[r²SCAN+U] Sr3Fe2TiO9 (P-3m1, trigonal): relative change in magnetic moment per unit volumetric strain, (dM/M)/(dV/V) = 0.32, bulk modulus B = 168 GPa
[r2SCAN] NiPt6Zn (P4/mmm, tetragonal): relative change in magnetic moment per unit volumetric strain, (dM/M)/(dV/V) = 1.49, bulk modulus B = 241 GPa
[r²SCAN+rVV10] MnPdTe2 (R3m, rhombohedral): relative change in magnetic moment per unit volumetric strain, (dM/M)/(dV/V) = 0.29, bulk modulus B = 33.3 GPa
[r2SCAN] SrMnRhGe2 (I-4m2, tetragonal): relative change in magnetic moment per unit volumetric strain, (dM/M)/(dV/V) = 0.55, bulk modulus B = 77.5 GPa
[r2SCAN] Sc6CrRu5 (Cmmm, orthorhombic): relative change in magnetic moment per unit volumetric strain, (dM/M)/(dV/V) = 0.79, bulk modulus B = 135 GPa
[r2SCAN] Cr6CN2 (P-31m, trigonal): relative change in magnetic moment per unit volumetric strain, (dM/M)/(dV/V) = 2.05, bulk modulus B = 170 GPa
[r²SCAN+U] Sr3CaMn2FeO10 (I4mm, tetragonal): relative change in magnetic moment per unit volumetric strain, (dM/M)/(dV/V) = 0.42, bulk modulus B = 154 GPa
[r2SCAN] Ti2AgAl3 (R-3m, rhombohedral): relative change in magnetic moment per unit volumetric strain, (dM/M)/(dV/V) = 1.05, bulk modulus B = 120 GPa